Task: estimate the DD-RSH-CAM with spin-orbit coupling result for trigonal Tl<sub>3</sub>Be<sub>2</sub>Br<sub>11</sub> (P321, trigonal).
Answer: theoretical energy gap 2.54 eV

Task: estimate the PBE result for monoclinic Nb<sub>3</sub>Ni<sub>5</sub>Sb<sub>5</sub> (C2, monoclinic).
Answer: theoretical energy gap 0.43 eV